Calculated properties

MgO in Fm-3m, interstitial Cu, charge +2, 1 unpaired electron; HSE06 (remark: its small supercell probably lowers the symmetry); Cu–O distance to the 2 nearest O neighbors: 1.79 Å; Cu–O distance (3rd nearest O atom): 1.96 Å; d(Cu–O) for the 4th nearest O atom: 1.99 Å; distance between Cu and its nearest Mg neighbour: 2.17 Å; Cu–Mg distance to the 2nd nearest Mg atom: 2.19 Å; distance from Cu to each of its 3rd to 4th closest Mg neighbors: 2.32 Å